With PBE+D3(BJ), we obtain for an isolated sheet of GeSe<sub>2</sub> in P-3m1, trigonal (1 layer) a formation energy per atom of -0.06 eV/atom. With RPBE, we obtain for Ba3Ti2NbO9 in P-3m1 (remark: doubtful: it includes the strain energy of another functional's geometry) a formation energy per atom of -2.99 eV/atom. With PET-MAD-S 1.6 (machine-learned potential), we obtain for Ti3C2F in P-4m2 a formation energy per atom of -1.07 eV/atom. Calculations on LiSbTe2 in P-421m with PBEsol yield a formation energy per atom of -0.39 eV/atom. With MACE-MPA-0 (machine-learned potential), we obtain for Hf<sub>4</sub>PbSnBa<sub>2</sub>O<sub>12</sub> in Pmm2, orthorhombic a formation energy per atom of -3.11 eV/atom. With r²SCAN, we obtain for ReThB<sub>4</sub> in Cmmm, orthorhombic a formation energy per atom of -0.58 eV/atom. With PET-OMat-S (machine-learned potential), we obtain for ordered LiSbSe<sub>0.5</sub>S<sub>1.5</sub> in Pm, monoclinic a formation energy per atom of -0.64 eV/atom. Calculations on Hf3Zr2SnO2 in C2 with PBE (remark: doubtful: it includes the strain energy of another functional's geometry) yield a formation energy per atom of -1.30 eV/atom.